Simulation summary

[TASK on r²SCAN geometries] SnO2:Nb (P42/mnm, 3.12% of Sn sites, [Nb] = 8.6×10²⁰ cm⁻³), periodic array of neutral dopants, at the undoped r2SCAN lattice, no spin-orbit coupling (remark: not checked against measurements): calculated band gap of the undoped host = 2.652 eV
[HSE06 on r²SCAN geometries] Si3Ge (space group P-4m2) with substitutional P occupying 2.08% of the Si sublattice (7.5×10²⁰ atoms/cm³), ordered alloy, periodic array of neutral dopants, site beside 4 Si, at the undoped r2SCAN lattice, site symmetry -42m, no spin-orbit coupling (remark: not checked against measurements): calculated band gap of the undoped host = 0.908 eV
[TASK on r²SCAN geometries] 4H-SiC:Sb (P63mc, 1.56% of Si sites, [Sb] = 7.6×10²⁰ cm⁻³), periodic array of neutral dopants, site beside 4 C (hexagonal), at the undoped r2SCAN lattice, site symmetry 3m, no spin-orbit coupling (remark: not checked against measurements): calculated band gap of the undoped host = 2.955 eV
[HSE06 on r²SCAN geometries] crystalline germanium (Fd-3m) doped to 1.4×10²¹ cm⁻³ with substitutional boron (3.12 atomic percent), periodic array of neutral dopants, at the undoped r2SCAN lattice, no spin-orbit coupling, conduction band edge taken at L (remark: not checked against measurements; the band edge that is followed isn't the host's outermost in this method): calculated band gap of the undoped host = 0.733 eV
[TASK on r²SCAN geometries] R3m-phase InGaZnO4 doped on the In site at Zr/(Zr + In) = 25 at.% (3.1×10²¹ Zr atoms/cm³), crystal with Ga and Zn in separate layers, periodic array of neutral dopants, at the undoped r2SCAN lattice, no spin-orbit coupling (remark: not checked against measurements): calculated band gap of the undoped host = 2.669 eV
[HSE06 on r²SCAN geometries] heavily iodine-doped β-Ga2O3 (C2/m) with dopants occupying 2.78% of the oxygen sites (1.6×10²¹ atoms/cm³), periodic array of neutral dopants, site beside 3 Ga (1 of them tetrahedral), at the undoped r2SCAN lattice, no spin-orbit coupling (remark: not checked against measurements): calculated band gap of the undoped host = 4.149 eV
[LAK on r²SCAN geometries] silicon-doped P6₃mc GaN with 2.08% substitution on the gallium sublattice (9.2×10²⁰ dopant atoms/cm³), periodic array of neutral dopants, at the undoped r2SCAN lattice, no spin-orbit coupling (remark: not checked against measurements): calculated band gap of the undoped host = 2.700 eV
[TASK on r²SCAN geometries] In-doped SiGe (F-43m, 8.7×10²⁰ cm⁻³, 3.7% of Si sites substituted), ordered alloy, periodic array of neutral dopants, at the undoped r2SCAN lattice, no spin-orbit coupling (remark: not checked against measurements): calculated band gap of the undoped host = 1.105 eV